Computed values

Formula & System & Method & Remark & ε(4-/3-) − E$_{v}$ [eV] & E$_{c}$ − ε(4-/3-) [eV] \\
\hline
monoclinic hafnium oxide & Hf vacancy ($\mathrm{V_{Hf}}$), net spin 1 μB at charge -3 and 0 μB at charge -4 & r2SCAN & one charge is never the lowest (negative U); this method missed its lab check & 1.17 & 3.42 \\